DFT results

| Crystal | Space group | System | Method | Result |
|---|---|---|---|---|
| Al2CS | R-3m | (11-20) surface plane, 4.8 Å thick | GGA-PBE | avg. NN distance rNN 2.042 Å; extent of the slab's atomic coordinates along the surface normal 3.679 Å; smallest interatomic separation 1.652 Å |
| Sc2AlN3 | I4/mmm | (110) surface, 8.8 Å film | GGA-PBE | avg. NN distance rNN 2.077 Å; extent of the slab's atomic coordinates along the surface normal 6.615 Å; smallest interatomic separation 2.006 Å |
| magnesium germanium nitride | P3m1 | (11-20) surface plane, 9.6 Å thick | GGA-PBEsol | avg. NN distance rNN 1.866 Å; extent of the slab's atomic coordinates along the surface normal 8.581 Å; smallest interatomic separation 1.747 Å |
| L12 AuAg3 | Pm-3m | (111) surface, 9.6 Å film | GGA-PBE | avg. NN distance rNN 2.911 Å; extent of the slab's atomic coordinates along the surface normal 7.149 Å; smallest interatomic separation 2.905 Å |
| Co3Fe | Pm-3m | (111) surface, 8.0 Å film | GGA-PBEsol | avg. NN distance rNN 2.421 Å; extent of the slab's atomic coordinates along the surface normal 6.077 Å; smallest interatomic separation 2.410 Å |
| Sn2SSe | P21/m | sheet, 1 layer | rev-vdW-DF2 | avg. NN distance rNN 2.685 Å; out-of-plane distance between the outermost atoms 8.478 Å; unit-cell parameter a 4.144 Å; b-axis length 4.371 Å |
| HfWN2 | P-6m2 | (11-20) surface plane, 5.8 Å thick | GGA-PBEsol | avg. NN distance rNN 2.082 Å; extent of the slab's atomic coordinates along the surface normal 4.506 Å; smallest interatomic separation 1.998 Å |
| Ba2BiSb2 | Immm | (001) surface plane, 5.0 Å thick | GGA-PBEsol | avg. NN distance rNN 3.306 Å; extent of the slab's atomic coordinates along the surface normal 3.826 Å; smallest interatomic separation 3.203 Å |
| trilithium antimonide | Pm-3m | (111) surface plane, 4.7 Å thick | DFT-LDA | avg. NN distance rNN 2.781 Å; extent of the slab's atomic coordinates along the surface normal 2.315 Å; smallest interatomic separation 2.773 Å |
| GeSc2SeTe3 | Imm2 | (100) surface, 11.4 Å film | GGA-PBEsol | avg. NN distance rNN 2.676 Å; extent of the slab's atomic coordinates along the surface normal 9.329 Å; smallest interatomic separation 2.531 Å |
| alpha-Bi2Pd | - | (010) surface plane, 8.5 Å thick | GGA-PBEsol | avg. NN distance rNN 2.755 Å; extent of the slab's atomic coordinates along the surface normal 6.539 Å; smallest interatomic separation 2.733 Å |
| B2 CoFe | Pm-3m | (110) surface plane, 4.0 Å thick | GGA-PBE | avg. NN distance rNN 2.365 Å; extent of the slab's atomic coordinates along the surface normal 2.007 Å; smallest interatomic separation 2.365 Å |
| Sb2Te3 | R-3m | sheet, 3 layers | PBE+D3(BJ) | avg. NN distance rNN 3.031 Å; out-of-plane distance between the outermost atoms 27.27 Å; average layer-to-layer distance 9.955 Å |
| Sn2GeSi | Cm | (010) surface plane, 5.5 Å thick | GGA-PBEsol | avg. NN distance rNN 2.714 Å; extent of the slab's atomic coordinates along the surface normal 3.775 Å; smallest interatomic separation 2.565 Å |
| WMoS2Se2 | Pm | sheet, thickness 1 layer | r2SCAN+D3(BJ) | avg. NN distance rNN 2.442 Å; out-of-plane distance between the outermost atoms 3.426 Å; unit-cell parameter a 3.237 Å; b-axis length 5.596 Å |
| alpha-molybdenum diboride | - | (10-11) surface plane, 8.2 Å thick | r²SCAN | avg. NN distance rNN 1.892 Å; extent of the slab's atomic coordinates along the surface normal 6.782 Å; smallest interatomic separation 1.641 Å |
| InGaAlN3 | P3m1 | (11-20) surface, 9.9 Å film | GGA-PBE | avg. NN distance rNN 1.929 Å; extent of the slab's atomic coordinates along the surface normal 8.829 Å; smallest interatomic separation 1.818 Å |
| PdNi5Al6 | C2/m | (001) surface plane, 18.4 Å thick | GGA-PBEsol | avg. NN distance rNN 2.468 Å; extent of the slab's atomic coordinates along the surface normal 16.61 Å; smallest interatomic separation 2.405 Å |
| wurtzite aluminium nitride | P63mc | (10-10) surface plane, 13.5 Å thick | GGA-PBE | avg. NN distance rNN 1.859 Å; extent of the slab's atomic coordinates along the surface normal 11.64 Å; smallest interatomic separation 1.775 Å |
| CuPt-type Ga2AsSb | - | (11-20) surface plane, 8.3 Å thick | GGA-PBEsol | avg. NN distance rNN 2.502 Å; extent of the slab's atomic coordinates along the surface normal 7.184 Å; smallest interatomic separation 2.448 Å |
| PbGe | R-3m | (11-20) surface plane, 6.9 Å thick | DFT-LDA | avg. NN distance rNN 2.737 Å; extent of the slab's atomic coordinates along the surface normal 5.210 Å; smallest interatomic separation 2.449 Å |
| MnP-type nickel monosilicide | Pnma | (001) surface plane, 8.2 Å thick | DFT-LDA | avg. NN distance rNN 2.238 Å; extent of the slab's atomic coordinates along the surface normal 6.712 Å; smallest interatomic separation 2.202 Å |
| MgZnO2 | P3m1 | (11-20) surface plane, 4.9 Å thick | GGA-PBEsol | avg. NN distance rNN 1.906 Å; extent of the slab's atomic coordinates along the surface normal 3.296 Å; smallest interatomic separation 1.866 Å |
| alpha-zirconium | - | (10-10) surface plane, 8.3 Å thick | GGA-PBEsol | avg. NN distance rNN 3.004 Å; extent of the slab's atomic coordinates along the surface normal 5.097 Å; smallest interatomic separation 3.003 Å |
| brannerite-type cadmium metavanadate | - | (010) surface plane, 5.3 Å thick | GGA-PBEsol | avg. NN distance rNN 1.748 Å; extent of the slab's atomic coordinates along the surface normal 5.141 Å; smallest interatomic separation 1.627 Å |
| CdHg2Te3 | P3m1 | (11-20) surface plane, 9.2 Å thick | r²SCAN | avg. NN distance rNN 2.778 Å; extent of the slab's atomic coordinates along the surface normal 7.577 Å; smallest interatomic separation 2.767 Å |
| HfTiO4 | Pc | (010) surface, 5.0 Å film | GGA-PBE | avg. NN distance rNN 1.917 Å; extent of the slab's atomic coordinates along the surface normal 4.206 Å; smallest interatomic separation 1.830 Å |
| In | Im-3m | (001) surface, 5.7 Å film | GGA-PBE | avg. NN distance rNN 3.271 Å; extent of the slab's atomic coordinates along the surface normal 3.740 Å; smallest interatomic separation 3.271 Å |
| hafnium(IV) sulfide | P63mc | sheet, thickness 1 layer | PBE+D3(BJ) | avg. NN distance rNN 2.547 Å; out-of-plane distance between the outermost atoms 2.918 Å; unit-cell parameter a 3.616 Å |
| lead difluoride | P212121 | (001) surface plane, 8.0 Å thick | GGA-PBEsol | avg. NN distance rNN 2.238 Å; extent of the slab's atomic coordinates along the surface normal 6.410 Å; smallest interatomic separation 2.226 Å |
| face-centered cubic cobalt metal | - | (111) surface plane, 10.2 Å thick | GGA-PBE | avg. NN distance rNN 2.456 Å; extent of the slab's atomic coordinates along the surface normal 8.067 Å; smallest interatomic separation 2.446 Å |
| 4H-stannic sulfide | P63mc | sheet, 2-layer | PBE+D3(BJ) | avg. NN distance rNN 2.583 Å; out-of-plane distance between the outermost atoms 8.826 Å; average layer-to-layer distance 5.860 Å |